Computed values

Formula; Space group; System; Functional; Remark; Result
GaAlO3; R3m, no. 160; -0.8% isotropic strain within the (11-20) plane; TASK; -; CBM effective mass 0.35 m_e
TaNbP2; P4/mmm; -; r2SCAN meta-GGA; -; E_form -0.6 eV atom⁻¹
hexagonal TiB2; -; at a pressure of 12 GPa; CHGNet 0.3.0 (machine-learned potential); without LO-TO splitting; highest phonon wavenumber at q = 0 (without LO–TO splitting) 636 cm^-1
HfSi5C6; P3m1, no. 156; -; GFN1-xTB (tight binding); without LO-TO splitting; highest phonon wavenumber at q = 0 (without LO–TO splitting) 857 cm^-1